Computed values

| Crystal | Symmetry | Functional | BTE-calculated LTC along the a axis at 300 K using r2SCAN [W m⁻¹ K⁻¹] | κL along b at 300 K (r2SCAN, phonon BTE) [W m⁻¹ K⁻¹] | c-axis lattice thermal conductivity at 300 K from the Boltzmann transport equation with r2SCAN [W m⁻¹ K⁻¹] | Phonon MFP at 50% of cumulative κL at 300 K from the Boltzmann transport equation with r2SCAN [nm] | Mean κ_lat at 300 K with no phonon–isotope scattering (r2SCAN phonon BTE) [W m⁻¹ K⁻¹] | Fractional four-phonon contribution to the inverse lifetime of heat-carrying phonons at 300 K from Boltzmann transport theory at the r2SCAN level [%] |
|---|---|---|---|---|---|---|---|---|
| strontium magnesium nitride SrMg2N2 | P-3m1 | r2SCAN meta-GGA | 12.08 | 12.08 | 7.98 | 45.2 | 10.89 | 6.4 |